compound; space group; system; theory; remark; result
AlTa3C2; P63/mmc; uniaxial strain ε = +1% along [0001]; PBEsol; -; "electronic DOS in a window of about ±0.4 eV centered on the Fermi energy 0.187 states/eV per atom; E_strained − E_unstrained 1.338 meV atom⁻¹; uniaxial normal stress (compression negative) 3.293 GPa"
NiAg4; C2/m; -; SOGGA; -; electronic DOS in a window of about ±0.4 eV centered on the Fermi energy 0.616 states/eV per atom
WV; P-3m1; 3/3 superlattice; HSE06; -; electronic DOS in a window of about ±0.4 eV centered on the Fermi energy 0.751 states/eV per atom
W4Mo; P-1; -; r2SCAN; -; electronic DOS in a window of about ±0.4 eV centered on the Fermi energy 0.464 states/eV per atom
FeSi; R-3m; -; rSCAN; -; electronic DOS in a window of about ±0.4 eV centered on the Fermi energy 0.487 states/eV per atom
Hf2ZrS2Se2Te2; C2/m; -; SCAN+rVV10; -; "electronic DOS in a window of about ±0.4 eV centered on the Fermi energy 0.163 states/eV per atom; ΔE_mix vs. C2/m Hf3S2Se2Te2 and C2/m Zr3S2Se2Te2 -8.098 meV atom⁻¹"
ZrScFePd; I4/mmm; -; r2SCAN; -; "electronic DOS in a window of about ±0.4 eV centered on the Fermi energy 0.680 states/eV per atom; spin polarization near the Fermi level -9.67 %; largest normal-mode wavenumber at the simulation cell's Brillouin-zone center 259.6 cm-1; highest spin moment of any atom 1.780 μ_B; ΔE_mix vs. P4/mmm Zr2FePd and P4/mmm Sc2FePd -27.08 meV atom⁻¹"
Mo2V2SSe7; P3m1; -; rMS-RPBEl; -; "electronic DOS in a window of about ±0.4 eV centered on the Fermi energy 0.146 states/eV per atom; spin polarization near the Fermi level -30.08 %; highest spin moment of any atom 1.077 μ_B"
InAuZr; P-6m2; -; r2SCAN; doubtful: the cell's symmetry or starting geometry may have kept it from a lower structure; "electronic DOS in a window of about ±0.4 eV centered on the Fermi energy 0.566 states/eV per atom; largest normal-mode wavenumber at the simulation cell's Brillouin-zone center 198.9 cm-1"
CdGe2Sn3Se6; C2/m; -; PBEsol; -; "electronic DOS in a window of about ±0.4 eV centered on the Fermi energy 0.177 states/eV per atom; largest normal-mode wavenumber at the simulation cell's Brillouin-zone center 155.0 cm-1"
Zn3Ni3Pt3ZrHf2; Imm2; -; SG4; -; electronic DOS in a window of about ±0.4 eV centered on the Fermi energy 0.609 states/eV per atom
RhTa; P21/m; -; MS0; -; electronic DOS in a window of about ±0.4 eV centered on the Fermi energy 0.669 states/eV per atom
LaFeRhSi2; F222; -; GAM; -; electronic DOS in a window of about ±0.4 eV centered on the Fermi energy 0.675 states/eV per atom
NbSnHf2Se8; P3m1; -; r2SCAN+rVV10; -; electronic DOS in a window of about ±0.4 eV centered on the Fermi energy 0.212 states/eV per atom
Sc6AsPS4; C2/m; -; HSE06; -; electronic DOS in a window of about ±0.4 eV centered on the Fermi energy 0.355 states/eV per atom
Zn2Pd3Ti; P4/mmm; -; LDA; -; "electronic DOS in a window of about ±0.4 eV centered on the Fermi energy 0.558 states/eV per atom; highest spin moment of any atom 0.000 μ_B"